Computed values

polar orthorhombic (Pca21) Hf0.5Zr0.5O2 with Gd on 6.25% of the cation sites and Ta on 6.25% of the cation sites, stress-free, one quasi-random Hf14Zr14Gd2Ta2O64 cell, uniform polarization reversal with the polar and spacer layers swapping roles
functional: PBEsol
remark: not checked against measurements; another path to the same state is lower
switching barrier: 84.1 meV per formula unit

La-doped wurtzite Al₀.₆₇Sc₀.₃₃N with La on 4.17% of cation sites, σ = 0, Al₃₀Sc₁₆La₂N₄₈ SQS (one configuration), lowest path found for P reversal of 48 f.u., no constraint on the path
functional: r2SCAN+rVV10
remark: not checked against measurements
switching barrier: 62.7 meV per formula unit

Er-doped wurtzite GaN with Er on 16.7% of cation sites, σ = 0, Ga₄₀Er₈N₄₈ SQS (one configuration), lowest path found for P reversal of 48 f.u., no constraint on the path
functional: LDA
remark: not checked against measurements
switching barrier: 95.8 meV per formula unit

vacancy-compensated Sr-doped Pca2₁ ZrO₂, Sr on 3.12% of cation sites and vacancies on 1.56% of O sites, Zr₃₁SrO₆₃ SQS (one configuration), (001) film strained biaxially by +1%, collective polarization reversal, anions crossing the cation planes, Pbcm-mediated
functional: r2SCAN
remark: not checked against measurements
switching barrier: 147.0 meV per formula unit
energy of the reversed state relative to the start, with the dopants left in place: 0.0 meV per formula unit
spontaneous polarization (half the charge switched along c): 67.6 μC/cm²

Sc-doped wurtzite GaN with Sc on 33.3% of cation sites, (0001) epitaxial film, biaxial strain of +3%, alloy modelled by one Ga₃₂Sc₁₆N₄₈ SQS, spatially uniform P reversal passing through hexagonal BN-like layers
functional: LDA
remark: not checked against measurements
switching barrier: 159.6 meV per formula unit
energy of the reversed state relative to the start, with the dopants left in place: 0.8 meV per formula unit

B-doped wurtzite AlN with B on 12.5% of cation sites, σ = 0, Al₄₂B₆N₄₈ SQS (one configuration), lowest path found for P reversal of 48 f.u., no constraint on the path
functional: PBEsol
remark: not checked against measurements
switching barrier: 79.2 meV per formula unit

Mg/Ta co-substituted wurtzite AlN with cation-site fractions of 25% Mg and 12.5% Ta, (0001) epitaxial film, biaxial strain of +3%, alloy modelled by one Al₃₀Mg₁₂Ta₆N₄₈ SQS, spatially uniform P reversal passing through hexagonal BN-like layers
functional: HSE06 on r2SCAN+rVV10 geometries
remark: not checked against measurements
switching barrier: 55.1 meV per formula unit

polar orthorhombic (Pca21) HfO2 with In on 6.25% of the cation sites and Ta on 6.25% of the cation sites, stress-free, one quasi-random Hf28In2Ta2O64 cell, uniform polarization reversal through the tetragonal structure
functional: HSE06 on r2SCAN+rVV10 geometries
remark: not checked against measurements
switching barrier: 75.5 meV per formula unit

vacancy-compensated B-doped Pca2₁ Hf₀.₅Zr₀.₅O₂, B on 12.5% of cation sites and vacancies on 3.12% of O sites, σ = 0, Hf₁₄Zr₁₄B₄O₆₂ SQS (one configuration), lowest path found for P reversal of 32 f.u., no constraint on the path
functional: PBEsol
remark: not checked against measurements
switching barrier: 61.7 meV per formula unit

wurtzite Al₀.₆₇Sc₀.₃₃N with 6.25% Ca on the cation sublattice compensated by V_N on 2.08% of N sites, σ = 0, Al₂₉Sc₁₆Ca₃N₄₇ SQS (one configuration), lowest path found for P reversal of 48 f.u., no constraint on the path
functional: r2SCAN+rVV10
remark: not checked against measurements
switching barrier: 62.3 meV per formula unit

Sc-doped wurtzite AlN with Sc on 16.7% of cation sites, (0001) epitaxial film, +3% biaxial strain, alloy modeled by one Al₄₀Sc₈N₄₈ SQS, polarization reversal of 48 formula units along the lowest path found without constraints
functional: r2SCAN
remark: not checked against measurements
switching barrier: 58.7 meV per formula unit

O-deficient orthorhombic Pca2_1 HfO₂ with uncompensated vacancies on 1.56% of the O sites, (001) film at -2% biaxial strain, Hf32O63 cell, uniform polarization reversal with oxygen crossing the cation planes, through Pbcm
functional: LDA
remark: not checked against measurements
switching barrier: 134.7 meV per formula unit
energy of the reversed state relative to the start, with the dopants left in place: 0.1 meV per formula unit
spontaneous polarization (half the charge switched along c): 66.6 μC/cm²

vacancy-compensated Al-doped Pca2₁ Hf₀.₅Zr₀.₅O₂, Al on 6.25% of cation sites and vacancies on 1.56% of O sites, Hf₁₅Zr₁₅Al₂O₆₃ SQS (one configuration), (111) film strained biaxially by -1%, collective polarization reversal, anions crossing the cation planes, Pbcm-mediated
functional: r2SCAN
remark: not checked against measurements
switching barrier: 148.8 meV per formula unit
energy of the reversed state relative to the start, with the dopants left in place: 11.5 meV per formula unit
spontaneous polarization (half the charge switched along c): 73.7 μC/cm²

vacancy-compensated Ba-doped Pca2₁ ZrO₂, Ba on 3.12% of cation sites and vacancies on 1.56% of O sites, Zr₃₁BaO₆₃ SQS (one configuration), (001) film strained biaxially by +1%, collective polarization reversal, anions crossing the cation planes, Pbcm-mediated
functional: r2SCAN+rVV10
remark: not checked against measurements
switching barrier: 131.1 meV per formula unit
energy of the reversed state relative to the start, with the dopants left in place: -0.1 meV per formula unit
spontaneous polarization (half the charge switched along c): 65.0 μC/cm²

vacancy-compensated Mg-doped Pca2₁ Hf₀.₅Zr₀.₅O₂, Mg on 3.12% of cation sites and vacancies on 1.56% of O sites, (111) epitaxial film, +3% biaxial strain, alloy modeled by one Zr₁₆Hf₁₅MgO₆₃ SQS, polarization reversal of 32 formula units along the lowest path found without constraints
functional: LDA
remark: not checked against measurements
switching barrier: 23.6 meV per formula unit

polar orthorhombic Hf₀.₅Zr₀.₅O₂ with Si substituting for 6.25% of the cations, (001) epitaxial film, -3% biaxial strain, alloy modeled by one Hf₁₅Zr₁₅Si₂O₆₄ SQS, polarization reversal of 32 formula units along the lowest path found without constraints
functional: HSE06 on r2SCAN+rVV10 geometries
remark: not checked against measurements
switching barrier: 18.6 meV per formula unit

polar orthorhombic Hf₀.₅Zr₀.₅O₂ with Ti substituting for 9.38% of the cations, zero stress, single Zr₁₅Hf₁₄Ti₃O₆₄ SQS cell, homogeneous polarization switching with polar and spacer layers interchanged
functional: LDA
remark: not checked against measurements; another path to the same state is lower
switching barrier: 111.5 meV per formula unit

o-HfO₂ (Pca2₁, polar), biaxial strain +3% in the (111) film plane, domain-wall-free switching along the path that swaps polar and spacer layers
functional: PBEsol
remark: not checked against measurements
switching barrier: 45.3 meV per formula unit
spontaneous polarization (half the charge switched along c): 45.0 μC/cm²

La-doped wurtzite Ga₀.₇₅Sc₀.₂₅N with La on 2.08% of cation sites, stress-free, single Ga₃₅Sc₁₂LaN₄₈ special quasirandom structure, collective polarization reversal through the hexagonal-BN-like intermediate
functional: HSE06 on r2SCAN+rVV10 geometries
remark: not checked against measurements
switching barrier: 278.0 meV per formula unit

HfO₂ doped with 12.5% V (cation-site basis) in the polar orthorhombic Pca2_1 phase, with 3.12% cation vacancies (cation-site basis) as charge compensation, σ = 0, Hf₂₇V₄O₆₄ SQS (one configuration), lowest path found for P reversal of 32 f.u., no constraint on the path
functional: HSE06 on r2SCAN+rVV10 geometries
remark: not checked against measurements
switching barrier: 19.8 meV per formula unit

vacancy-compensated La-doped Pca2₁ HfO₂, La on 6.25% of cation sites and vacancies on 1.56% of O sites, σ = 0, Hf₃₀La₂O₆₃ SQS (one configuration), lowest path found for P reversal of 32 f.u., no constraint on the path
functional: LDA
remark: not checked against measurements
switching barrier: 42.6 meV per formula unit

polar orthorhombic (Pca21) Hf0.5Zr0.5O2 with Lu on 12.5% of the cation sites and Nb on 12.5% of the cation sites, stress-free, one quasi-random Hf12Zr12Lu4Nb4O64 cell, uniform polarization reversal with the polar and spacer layers swapping roles
functional: HSE06 on r2SCAN+rVV10 geometries
remark: not checked against measurements; may be too low, as this method's own top may lie elsewhere; another path to the same state is lower
switching barrier: 25.3 meV per formula unit

wurtzite ZnO with Mg on 33.3% of the cation sites, stress-free, one quasi-random Zn32Mg16O48 cell, uniform polarization reversal through the layered hexagonal structure
functional: PBEsol
remark: not checked against measurements
switching barrier: 59.3 meV per formula unit
energy of the reversed state relative to the start, with the dopants left in place: -0.1 meV per formula unit

polar orthorhombic (Pca21) HfO2 with Gd on 12.5% of the cation sites and Ta on 12.5% of the cation sites, stress-free, one quasi-random Hf24Gd4Ta4O64 cell, uniform polarization reversal through the tetragonal structure
functional: HSE06 on r2SCAN+rVV10 geometries
remark: not checked against measurements
switching barrier: 46.1 meV per formula unit

wurtzite Al0.67Sc0.33N with B on 16.7% of the cation sites, (0001) film at +2% biaxial strain, one quasi-random Al24Sc16B8N48 cell, lowest unconstrained path found for polarization reversal in 48 formula units
functional: PBEsol
remark: not checked against measurements
switching barrier: 53.9 meV per formula unit

vacancy-compensated Y-doped Pca2₁ ZrO₂, Y on 6.25% of cation sites and vacancies on 1.56% of O sites, (001) film, -1% biaxial strain, Zr₃₀Y₂O₆₃ SQS cell, homogeneous polarization switching via the tetragonal phase
functional: HSE06 on r2SCAN+rVV10 geometries
remark: not checked against measurements
switching barrier: 30.7 meV per formula unit

Mg-doped wurtzite ZnO with Mg on 16.7% of cation sites, (0001) epitaxial film, -2% biaxial strain, alloy modeled by one Zn₄₀Mg₈O₄₈ SQS, polarization reversal of 48 formula units along the lowest path found without constraints
functional: r2SCAN+rVV10
remark: not checked against measurements
switching barrier: 71.9 meV per formula unit

polar orthorhombic (Pca21) HfO2 with Al on 6.25% of the cation sites and compensating vacancies on 1.56% of the O sites, (001) film at -2% biaxial strain, one quasi-random Hf30Al2O63 cell, uniform polarization reversal through the tetragonal structure
functional: HSE06 on r2SCAN+rVV10 geometries
remark: not checked against measurements
switching barrier: 67.1 meV per formula unit

ZrO₂ (polar orthorhombic, No. 29) doped with La and Ta on 3.12% and 3.12% of the cation sites respectively, unstressed, one Zr₃₀LaTaO₆₄ SQS, uniform polarization inversion, SA-type oxygen displacement across the cation planes, Pbcm structure on the path
functional: LDA
remark: not checked against measurements
switching barrier: 127.8 meV per formula unit
energy of the reversed state relative to the start, with the dopants left in place: -0.2 meV per formula unit
spontaneous polarization (half the charge switched along c): 66.5 μC/cm²

vacancy-compensated Nd-doped Pca2₁ HfO₂, Nd on 12.5% of cation sites and vacancies on 3.12% of O sites, unstressed, one Hf₂₈Nd₄O₆₂ SQS, uniform polarization inversion, SA-type oxygen displacement across the cation planes, Pbcm structure on the path
functional: r2SCAN+rVV10
remark: not checked against measurements; the polar phase is strongly distorted; includes an atom's hop to another site
switching barrier: 186.8 meV per formula unit
energy of the reversed state relative to the start, with the dopants left in place: 26.2 meV per formula unit
spontaneous polarization (half the charge switched along c): 74.9 μC/cm²

Mg/Zr co-substituted wurtzite AlN with cation-site fractions of 4.17% Mg and 4.17% Zr, σ = 0, Al₄₄Mg₂Zr₂N₄₈ SQS (one configuration), lowest path found for P reversal of 48 f.u., no constraint on the path
functional: HSE06 on r2SCAN+rVV10 geometries
remark: not checked against measurements
switching barrier: 83.0 meV per formula unit

Zn/Nb co-substituted wurtzite GaN with cation-site fractions of 16.7% Zn and 8.33% Nb, stress-free, single Ga₃₆Zn₈Nb₄N₄₈ special quasirandom structure, collective polarization reversal through the hexagonal-BN-like intermediate
functional: r2SCAN+rVV10
remark: not checked against measurements
switching barrier: 367.1 meV per formula unit
energy of the reversed state relative to the start, with the dopants left in place: 1.8 meV per formula unit
spontaneous polarization (half the charge switched along c): 131.4 μC/cm²